DFT results

We ran LAK on r2SCAN geometries on ZnO (P63mc) with Al on 1.39% of the Zn sites (5.9×10²⁰ cm⁻³) (periodic array of neutral dopants, at the undoped r2SCAN lattice, no spin-orbit coupling) (remark: the same calculation in HSE06 missed its lab check) and found that its Fermi energy referenced to the VBM is 2.296 eV, its increase in the optical gap ΔEg,opt is 0.922 eV, its m*_opt (electrons) is 0.399 m_e and its unscreened plasma frequency is 1.42 eV.
When β-Ga2O3 (C2/m) with F on 5.56% of the O sites (3.2×10²¹ cm⁻³) (periodic array of neutral dopants, site beside 3 Ga (1 of them tetrahedral), at the undoped r2SCAN lattice, site symmetry m, no spin-orbit coupling) is calculated with LAK on r2SCAN geometries (remark: the same calculation in HSE06 missed its lab check; another form is close in energy, and other methods may prefer it), the Fermi energy referenced to the VBM is 4.907 eV, the increase in the optical gap ΔEg,opt is 1.674 eV, the m*_opt (electrons) is 0.590 m_e and the unscreened plasma frequency is 2.72 eV.
When H-substituted ZnO (P63mc, O-site dopant fraction 2.78%, dopant concentration 1.2×10²¹ cm⁻³) (without spin-orbit coupling, r2SCAN cell size and shape kept as before doping, periodically spaced neutral dopants, local point group 3m) is calculated with DFT-r2SCAN (remark: the same calculation in HSE06 missed its lab check; another form is close in energy, and other methods may prefer it), the Fermi energy referenced to the VBM is 2.429 eV, the increase in the optical gap ΔEg,opt is 1.334 eV, the m*_opt (electrons) is 0.542 m_e and the unscreened plasma frequency is 1.73 eV.
When bulk InAs (F-43m) in which 1.56% of the arsenic sites are occupied by sulfur (impurity density 2.8×10²⁰ cm⁻³) (periodically repeated neutral impurity, at the pure host's r2SCAN+rVV10 lattice constants, SOC not included) is calculated with DFT-r2SCAN (remark: the same calculation in HSE06 missed its lab check; the sampled k-points may miss some valleys), the Fermi energy referenced to the VBM is 1.310 eV, the increase in the optical gap ΔEg,opt is 1.272 eV, the m*_opt (electrons) is 0.240 m_e and the unscreened plasma frequency is 1.26 eV.
We ran LAK on r2SCAN geometries on Ge (Fd-3m) with P on 1.56% of the Ge sites (6.8×10²⁰ cm⁻³) (periodic array of neutral dopants, at the undoped r2SCAN lattice, no spin-orbit coupling, conduction band edge taken at L) (remark: the same calculation in HSE06 missed its lab check; the sampled k-points may miss some valleys) and found that its Fermi energy referenced to the VBM is 1.063 eV, its increase in the optical gap ΔEg,opt is 0.305 eV, its m*_opt (electrons) is 0.188 m_e and its unscreened plasma frequency is 2.24 eV.
When 3C-SiC (F-43m) with Te on 0.926% of the Si sites (4.5×10²⁰ cm⁻³) (periodic array of neutral dopants, at the undoped r2SCAN lattice, no spin-orbit coupling) is calculated with LAK on r2SCAN geometries (remark: the same calculation in HSE06 missed its lab check), the Fermi energy referenced to the VBM is 2.461 eV, the m*_opt (electrons) is 0.372 m_e and the unscreened plasma frequency is 1.82 eV.
We ran TASK on r2SCAN geometries on Sb-doped SnO₂ (P42/mnm, 4.17% of Sn sites substituted, 1.1×10²¹ cm⁻³) (periodic dopants in charge state q = 0, undoped lattice parameters from r2SCAN, w/o SOC) (remark: the same calculation in HSE06 missed its lab check; the Fermi level is uncertain) and found that its Fermi energy referenced to the VBM is 3.677 eV and its increase in the optical gap ΔEg,opt is 1.219 eV.
We ran LAK on r2SCAN geometries on InGaZnO4 (R3m) with Sb on 11.1% of the Zn sites (1.4×10²¹ cm⁻³) (crystal with Ga and Zn in separate layers, periodic array of neutral dopants, at the undoped r2SCAN lattice, no spin-orbit coupling) (remark: the same calculation in HSE06 missed its lab check) and found that its Fermi energy referenced to the VBM is 3.541 eV, its increase in the optical gap ΔEg,opt is 1.574 eV, its m*_opt (electrons) is 0.516 m_e and its unscreened plasma frequency is 1.91 eV.
When Sn-doped GaN (P63mc, 1.39% of Ga sites substituted, 6.1×10²⁰ cm⁻³) (periodic dopants in charge state q = 0, undoped lattice parameters from r2SCAN, w/o SOC) is calculated with TASK on r2SCAN geometries (remark: the same calculation in HSE06 missed its lab check), the Fermi energy referenced to the VBM is 3.767 eV, the increase in the optical gap ΔEg,opt is 0.911 eV, the m*_opt (electrons) is 0.391 m_e and the unscreened plasma frequency is 1.47 eV.
We ran LAK on r2SCAN geometries on InP (F-43m) with S on 1.56% of the P sites (3.1×10²⁰ cm⁻³) (periodic array of neutral dopants, at the undoped r2SCAN+rVV10 lattice, no spin-orbit coupling) (remark: the same calculation in HSE06 missed its lab check; the Fermi level is uncertain; the sampled k-points may miss some valleys) and found that its Fermi energy referenced to the VBM is 2.316 eV and its increase in the optical gap ΔEg,opt is 0.798 eV.
When Ge (Fd-3m) with As on 1.85% of the Ge sites (8.1×10²⁰ cm⁻³) (periodic array of neutral dopants, at the undoped r2SCAN lattice, no spin-orbit coupling, conduction band edge taken at L) is calculated with DFT-r2SCAN (remark: the same calculation in HSE06 missed its lab check; the Fermi level is uncertain; the sampled k-points may miss some valleys), the Fermi energy referenced to the VBM is 0.855 eV and the increase in the optical gap ΔEg,opt is 0.495 eV.
When InGaZnO4 (R3m) with Si on 6.25% of the Zn sites (7.7×10²⁰ cm⁻³) (crystal with Ga and Zn in separate layers, periodic array of neutral dopants, at the undoped r2SCAN lattice, site symmetry m, no spin-orbit coupling) is calculated with TASK on r2SCAN geometries (remark: the same calculation in HSE06 missed its lab check), the Fermi energy referenced to the VBM is 3.941 eV, the increase in the optical gap ΔEg,opt is 1.304 eV, the m*_opt (electrons) is 0.508 m_e and the unscreened plasma frequency is 2.04 eV.
When F-substituted ZnO (P63mc, O-site dopant fraction 2.78%, dopant concentration 1.2×10²¹ cm⁻³) (periodic dopants in charge state q = 0, undoped lattice parameters from r2SCAN, w/o SOC) is calculated with LAK on r2SCAN geometries (remark: the same calculation in HSE06 missed its lab check), the Fermi energy referenced to the VBM is 2.573 eV, the increase in the optical gap ΔEg,opt is 1.246 eV, the m*_opt (electrons) is 0.474 m_e and the unscreened plasma frequency is 1.85 eV.
We ran DFT-r2SCAN on Si3Ge (P-4m2) with Sb on 3.12% of the Ge sites (3.8×10²⁰ cm⁻³) (ordered alloy, periodic array of neutral dopants, at the undoped r2SCAN lattice, no spin-orbit coupling) (remark: the same calculation in HSE06 missed its lab check; the sampled k-points may miss some valleys) and found that its Fermi energy referenced to the VBM is 0.814 eV, its m*_opt (electrons) is 0.429 m_e and its unscreened plasma frequency is 1.10 eV.
When bulk InP (F-43m) in which 3.12% of the phosphorus sites are occupied by selenium (impurity density 6.1×10²⁰ cm⁻³) (periodically repeated neutral impurity, at the pure host's r2SCAN+rVV10 lattice constants, SOC not included) is calculated with DFT-r2SCAN (remark: the same calculation in HSE06 missed its lab check; the sampled k-points may miss some valleys), the Fermi energy referenced to the VBM is 1.993 eV, the increase in the optical gap ΔEg,opt is 0.992 eV, the m*_opt (electrons) is 0.274 m_e and the unscreened plasma frequency is 1.76 eV.
When SiGe (F-43m) with Bi on 6.25% of the Ge sites (1.5×10²¹ cm⁻³) (ordered alloy, periodic array of neutral dopants, at the undoped r2SCAN lattice, no spin-orbit coupling) is calculated with HSE06 on r2SCAN geometries (remark: this method missed its lab check; the Fermi level is uncertain; the sampled k-points may miss some valleys), the Fermi energy referenced to the VBM is 1.325 eV.
When β-Ga₂O₃ (C2/m) with substitutional Nb_Ga at a concentration of 1.6×10²¹ cm⁻³ (4.17% of Ga sites) (periodically repeated neutral dopants, site with 6 O neighbors and point symmetry m, r2SCAN lattice constants of the pristine host, no SOC) is calculated with LAK on r2SCAN geometries (remark: the same calculation in HSE06 missed its lab check; dopant states pin the Fermi level, so the carrier count is an estimate), the Fermi energy referenced to the VBM is 4.024 eV and the increase in the optical gap ΔEg,opt is 0.784 eV.
We ran LAK on r2SCAN geometries on SnO2 (P42/mnm) with Cl on 2.08% of the O sites (1.1×10²¹ cm⁻³) (periodic array of neutral dopants, at the undoped r2SCAN lattice, site symmetry mm2, no spin-orbit coupling) (remark: the same calculation in HSE06 missed its lab check; another form is close in energy, and other methods may prefer it) and found that its Fermi energy referenced to the VBM is 3.451 eV, its increase in the optical gap ΔEg,opt is 1.449 eV, its m*_opt (electrons) is 0.409 m_e and its unscreened plasma frequency is 1.97 eV.
When F-substituted ZnO (P63mc, O-site dopant fraction 6.25%, dopant concentration 2.6×10²¹ cm⁻³) (periodic dopants in charge state q = 0, undoped lattice parameters from r2SCAN, w/o SOC) is calculated with HSE06 on r2SCAN geometries (remark: this method missed its lab check), the Fermi energy referenced to the VBM is 3.922 eV, the increase in the optical gap ΔEg,opt is 1.646 eV, the m*_opt (electrons) is 0.539 m_e and the unscreened plasma frequency is 2.60 eV.
When bismuth-doped Si₃Ge (P-4m2) with [Bi_Ge] = 1.5×10²¹ cm⁻³ (12.5% of that sublattice) (atomically ordered alloy, neutral dopants on a regular lattice, r2SCAN cell of the dopant-free crystal, SOC off) is calculated with HSE06 on r2SCAN geometries (remark: this method missed its lab check; the Fermi level is uncertain; the sampled k-points may miss some valleys), the Fermi energy referenced to the VBM is 1.257 eV.
When Ta-doped InGaZnO₄ (R3m, 11.1% of Ga sites substituted, 1.4×10²¹ cm⁻³) (gallium and zinc occupying different crystal layers, neutral dopant superlattice, r2SCAN cell parameters of the undoped host, SOC excluded) is calculated with DFT-r2SCAN (remark: the same calculation in HSE06 missed its lab check), the Fermi energy referenced to the VBM is 3.623 eV, the increase in the optical gap ΔEg,opt is 1.881 eV, the m*_opt (electrons) is 0.650 m_e and the unscreened plasma frequency is 2.40 eV.
When GaN (P63mc) with Ge on 2.78% of the Ga sites (1.2×10²¹ cm⁻³) (periodic array of neutral dopants, at the undoped r2SCAN lattice, no spin-orbit coupling) is calculated with HSE06 on r2SCAN geometries (remark: this method missed its lab check), the Fermi energy referenced to the VBM is 4.385 eV, the increase in the optical gap ΔEg,opt is 1.386 eV, the m*_opt (electrons) is 0.436 m_e and the unscreened plasma frequency is 1.97 eV.
We ran LAK on r2SCAN geometries on SnO2 (P42/mnm) with W on 6.25% of the Sn sites (1.7×10²¹ cm⁻³) (periodic array of neutral dopants, at the undoped r2SCAN lattice, no spin-orbit coupling) (remark: the same calculation in HSE06 missed its lab check; dopant states pin the Fermi level, so the carrier count is an estimate) and found that its Fermi energy referenced to the VBM is 3.179 eV, its increase in the optical gap ΔEg,opt is 1.116 eV, its m*_opt (electrons) is 0.367 m_e and its unscreened plasma frequency is 1.48 eV.
We ran TASK on r2SCAN geometries on ZnO (P63mc) with Ga on 1.39% of the Zn sites (5.9×10²⁰ cm⁻³) (periodic array of neutral dopants, at the undoped r2SCAN lattice, no spin-orbit coupling) (remark: the same calculation in HSE06 missed its lab check) and found that its Fermi energy referenced to the VBM is 2.807 eV, its increase in the optical gap ΔEg,opt is 0.834 eV, its m*_opt (electrons) is 0.397 m_e and its unscreened plasma frequency is 1.43 eV.
We ran TASK on r2SCAN geometries on Si3Ge (P-4m2) with P on 2.08% of the Si sites (7.5×10²⁰ cm⁻³) (ordered alloy, periodic array of neutral dopants, site beside 4 Si, at the undoped r2SCAN lattice, site symmetry -42m, no spin-orbit coupling) (remark: the same calculation in HSE06 missed its lab check; another form is close in energy, and other methods may prefer it; the sampled k-points may miss some valleys) and found that its Fermi energy referenced to the VBM is 1.193 eV, its m*_opt (electrons) is 0.444 m_e and its unscreened plasma frequency is 1.53 eV.
When Ia-3 In₂O₃ containing 1.9×10²¹ Ti atoms/cm³ in place of 6.25% of the In atoms (ordered array of neutral impurities, 6 nearest-neighbor O, pure host's r2SCAN lattice, local symmetry 2, spin-orbit coupling neglected) is calculated with LAK on r2SCAN geometries (remark: the same calculation in HSE06 missed its lab check; another form is close in energy, and other methods may prefer it), the Fermi energy referenced to the VBM is 3.512 eV and the increase in the optical gap ΔEg,opt is 1.622 eV.
When 4H-SiC (P63mc) with P on 2.78% of the C sites (1.3×10²¹ cm⁻³) (periodic array of neutral dopants, site beside 4 Si (hexagonal), at the undoped r2SCAN lattice, site symmetry 3m, no spin-orbit coupling) is calculated with LAK on r2SCAN geometries (remark: the same calculation in HSE06 missed its lab check; another form is close in energy, and other methods may prefer it), the Fermi energy referenced to the VBM is 3.160 eV, the m*_opt (electrons) is 0.463 m_e and the unscreened plasma frequency is 2.00 eV.
When SnO₂ (tetragonal, P42/mnm) with 3.12% Nb occupancy of the Sn site (8.6×10²⁰ cm⁻³) (periodic dopants in charge state q = 0, undoped lattice parameters from r2SCAN, w/o SOC) is calculated with LAK on r2SCAN geometries (remark: the same calculation in HSE06 missed its lab check; dopant states pin the Fermi level, so the carrier count is an estimate), the Fermi energy referenced to the VBM is 2.820 eV, the increase in the optical gap ΔEg,opt is 0.706 eV, the m*_opt (electrons) is 0.315 m_e and the unscreened plasma frequency is 1.06 eV.
When β-Ga₂O₃ (C2/m) with substitutional Ge_Ga at a concentration of 3.2×10²¹ cm⁻³ (8.33% of Ga sites) (periodically repeated neutral dopants, site with 4 O neighbors and point symmetry m, r2SCAN lattice constants of the pristine host, no SOC) is calculated with LAK on r2SCAN geometries (remark: the same calculation in HSE06 missed its lab check; another form is close in energy, and other methods may prefer it; the Fermi level is uncertain), the Fermi energy referenced to the VBM is 4.791 eV and the increase in the optical gap ΔEg,opt is 1.558 eV.
We ran TASK on r2SCAN geometries on SnO2 (P42/mnm) with H on 1.04% of the O sites (5.7×10²⁰ cm⁻³) (periodic array of neutral dopants, at the undoped r2SCAN lattice, no spin-orbit coupling) (remark: the same calculation in HSE06 missed its lab check) and found that its Fermi energy referenced to the VBM is 3.486 eV, its increase in the optical gap ΔEg,opt is 0.962 eV, its m*_opt (electrons) is 0.406 m_e and its unscreened plasma frequency is 1.40 eV.
When SiGe (F-43m) with Sb on 6.25% of the Si sites (1.5×10²¹ cm⁻³) (ordered alloy, periodic array of neutral dopants, at the undoped r2SCAN lattice, no spin-orbit coupling) is calculated with DFT-r2SCAN (remark: the same calculation in HSE06 missed its lab check; the sampled k-points may miss some valleys), the Fermi energy referenced to the VBM is 1.101 eV, the m*_opt (electrons) is 0.394 m_e and the unscreened plasma frequency is 2.27 eV.
We ran HSE06 on r2SCAN geometries on P-doped SnO₂ (P42/mnm, 6.25% of Sn sites substituted, 1.7×10²¹ cm⁻³) (periodic dopants in charge state q = 0, undoped lattice parameters from r2SCAN, w/o SOC) (remark: this method missed its lab check; the Fermi level is uncertain) and found that its Fermi energy referenced to the VBM is 3.912 eV and its increase in the optical gap ΔEg,opt is 1.321 eV.